Q: What does GGA-PBEsol give for Zr2SiGeO8 [I-4m2, tetragonal] (remark: doubtful: two programs disagree under PBEsol)?
A: The CBM effective mass is 1.49 m_e.

Q: What does DFT-LDA give for CaSn2Te3 [P-3m1, trigonal]?
A: The CBM effective mass is 0.15 m_e.

Task: estimate the r²SCAN result for a freestanding sheet of NbSe2Cl2 (in-plane uniaxial ε = +2%, ⊥ shortest lattice translation).
Answer: CBM effective mass 1.58 m_e

Q: What does r²SCAN give for thortveitite-type magnesium pyroarsenate [C2/m, monoclinic] (uniaxial strain ∥ [010]: -1%)?
A: The CBM effective mass is 0.42 m_e.

Task: estimate the r²SCAN result for Ba4AsTe2Br [I4/mmm, tetragonal].
Answer: CBM effective mass 0.39 m_e

Q: What does r²SCAN give for Lu2Ge2O5 [P-3m1, trigonal]?
A: The CBM effective mass is 0.38 m_e.

Q: What does revTPSS give for Ba2AgSbO6 [I4/m, tetragonal] (uniaxial [001] strain of +2.4%, laterally clamped)?
A: The CBM effective mass is 2.13 m_e.

Task: estimate the HSE06+D3(BJ) result for C12H10Cl2ZnN2O4 [P-1, triclinic].
Answer: CBM effective mass 2.33 m_e

Q: What does GGA-PBEsol give for lanthanum lutetium oxide (LaLuO3) [P3m1, trigonal] (uniaxial strain ∥ [11-20]: +1.5%)?
A: The CBM effective mass is 1.08 m_e.

Q: What does r²SCAN+D4 give for CBr4N2S3 [Pna21, orthorhombic] (under 1 GPa pressure)?
A: The CBM effective mass is 5.06 m_e.

Q: What does r²SCAN give for a freestanding sheet of SnMgSSe?
A: The CBM effective mass is 0.22 m_e.

Q: What does r²SCAN+D3(BJ) give for C12H4F4At2O2 [P-1, triclinic] (remark: doubtful)?
A: The CBM effective mass is 2.90 m_e.

Task: estimate the r²SCAN result for LuVAsO [Pmma].
Answer: CBM effective mass 1.19 m_e

Task: estimate the DFT-LDA result for C27H22N2O [P-1, triclinic] (under 2 GPa pressure).
Answer: CBM effective mass 1.93 m_e

Task: estimate the r²SCAN result for Li2PbCrO4 [I-42m] (remark: doubtful).
Answer: CBM effective mass 1.40 m_e

Q: What does HSE give for AlBNP [C2/m, monoclinic]?
A: The CBM effective mass is 0.56 m_e.

Task: estimate the TM result for NiPtO4 [P-3m1, trigonal] (uniaxial strain ∥ [0001]: -2%) (remark: doubtful: the gap is so narrow that the bands may be inverted).
Answer: CBM effective mass 1.13 m_e

Task: estimate the HSE result for Na2H4InO4Cl [P4/nmm, tetragonal].
Answer: CBM effective mass 0.47 m_e

Task: estimate the HSE result for Sc2LiAgS4 [Ima2] (remark: doubtful: the k-points may have missed a band edge, or a crossing of bands).
Answer: CBM effective mass 0.95 m_e

Task: estimate the revTPSS result for β-lead monoxide (biaxially strained by +1.2% in the (100) plane).
Answer: CBM effective mass 0.33 m_e

Task: estimate the r²SCAN result for Sr2CuGaO3S [P4/nmm, tetragonal] ([001], [110] shear strain component = +5.4%).
Answer: CBM effective mass 0.30 m_e

Q: What does mBEEF give for BiSeI [P21/m] (-0.5% biaxial strain in the (100) plane)?
A: The CBM effective mass is 0.28 m_e.

Task: estimate the HSE06+D3(BJ) result for AgSbS16F6 [C2/c, monoclinic] (under 2 GPa pressure) (remark: doubtful).
Answer: CBM effective mass 1.46 m_e

Task: estimate the r²SCAN result for SnGa4S7 [Pc, monoclinic] (biaxially strained by +1% in the (001) plane).
Answer: CBM effective mass 0.37 m_e

Task: estimate the rVV10 result for Pb2GeCl6 [C2/m] (on the lattice of Pb2GeBr6).
Answer: CBM effective mass 0.76 m_e

Q: What does GGA-PBEsol give for Y2CuAgO4 [P-6m2, hexagonal]?
A: The CBM effective mass is 0.77 m_e.

Q: What does DFT-LDA give for PbMgS2 [Pmmn, orthorhombic]?
A: The CBM effective mass is 0.50 m_e.

Q: What does r²SCAN give for Ba2LaTaO6 [C2/m] (remark: doubtful)?
A: The CBM effective mass is 0.76 m_e.

Q: What does r²SCAN give for LaAlTiO5 [C2/c, monoclinic] (under biaxial strain of +3% in the (001) plane, other dimensions fixed)?
A: The CBM effective mass is 3.81 m_e.

Task: estimate the DFT-LDA result for a freestanding sheet of ScAlCl6 (biaxial strain ε∥ = +0.75%).
Answer: CBM effective mass 1.63 m_e

Q: What does rVV10 give for C8H8Br4 [P21/c, monoclinic] (biaxially strained by +0.75% in the (001) plane) (remark: doubtful)?
A: The CBM effective mass is 2.29 m_e.

Q: What does SCAN+rVV10 give for MgTa2O6 [P42/mnm] (-3% biaxial strain in the (001) plane)?
A: The CBM effective mass is 1.35 m_e.